Task: estimate the r2SCAN result for Hf-doped Σ3 (112)[1-10] symmetric tilt grain boundary of fcc Cu (one solute atom per 0.63 nm²) (remark: this method missed its lab check).
Answer: lowest segregation energy, referenced to a substitutional site in bulk Cu (negative values favour segregation) -0.58 eV

Q: What does r2SCAN+rVV10 on rescaled r2SCAN geometries give for S migration by the interstitial mechanism in TiC [Fm-3m] (at rest S takes a site of C and pushes that atom out) (remark: not checked against measurements; the lowest interstitial has a host atom off its site, which may take a high barrier to reach; in the undisturbed crystal it would dissolve less, bind to vacancies much more strongly and perhaps move faster; a lower path may have been missed; reaching this path from the most stable site may cost more)?
A: The migration barrier for 3D diffusion without ZPE correction is 5.63 eV and the Em for 3D diffusion (incl. r2SCAN ZPE) is 5.62 eV.

Q: What does r2SCAN give for a defect pair of Si at the Al position and N at the O position in rhombohedral lanthanum aluminate (charge +1, C1 symmetry, atom: the defect's N, with 1 Si, 1 Al and 3 La as neighbours)?
A: The largest wavenumber from the one-atom partial Hessian (rest of the lattice frozen) is 653 1/cm, the ν̃_E (intermediate-stiffness axis, all other atoms fixed) is 475 1/cm and the lowest principal Einstein frequency of the atom with the rest of the lattice held fixed is 394 1/cm.

Q: What does LAK on r2SCAN geometries give for a Ga atom (bonded to 6 O; 3.41 Å from the defect) at an O vacancy holding two H (charge 0; as two H on metals; the missing O was bonded to 3 Ga; nearest metals Ga at 1.7 Å, Ga at 1.9 Å, Ga at 2.3 Å, Ga at 3.3 Å and Ga at 3.4 Å) in amorphous Ga-Zn oxide (Ga:Zn = 5:1) (remark: such values missed their lab check; a learned potential made the glass)?
A: The ⁷¹Ga quadrupole coupling C_Q (eQV_zz/h) is 27.0 MHz.

Q: What does ωB97M-V/SMD//B3LYP-D4 give for the fourth transition state in the aqueous cleavage of the Si-Si bond of SiF3-SiH3 (a cluster model of silicon) by NH2O⁻ (3 further explicit waters, etchant at 1 mol/L, associative path; at this point: Si-O forms)?
A: The Si(central)–Si(leaving) Wiberg index is 0.86, the IAO charge on the central Si atom is 1.62 e, the IAO-derived partial atomic charge on the Si being displaced is 0.25 e and the Wiberg index for the partially formed Si-O bond is 0.17.

Task: estimate the PBEsol result for cubic AlMo₃ [Pm-3n] (Cr3Si-type structure, in tension along [100], other stresses relaxed) (remark: not checked against measurements; in r2SCAN an instability sets in before the peak).
Answer: nominal tensile strain at the stress maximum 27.5 %

Q: What does RPBE give for H diffusion along the coincidence interface of Mo(110) with TiN(001) (matched at 12:10 surface cells, rotated by 26.2°, TiN strained by -1.9% and -4.1%) (remark: the same calculation in r2SCAN missed its lab check; an idealized interface)?
A: The total activation energy for diffusion along [-111] is 0.51 eV, the total activation energy for diffusion along [1-12] is 0.51 eV, the change in diffusion activation energy from bulk to boundary (direction of lowest activation energy) is 0.35 eV and the segregation-corrected activation energy difference, Qgb + E_seg − Q_bulk (easiest direction) is -0.54 eV.

Task: estimate the TASK result for substitutional nitrogen on the carbon site in the vicinity of the polar-face 4H-SiC/SiO₂ interface (3.9 Å into the 4H-SiC from interface 1, the Si face, (0001), of 4H-SiC against SiO2, at a site bonded to 4 Si) (remark: one site in one model; one charge is only metastable; a charge may be bound only by the small cell; the same calculation in HSE06 missed its lab check).
Answer: thermodynamic transition level ε(+1/0) relative to the 4H-SiC valence band maximum 3.15 eV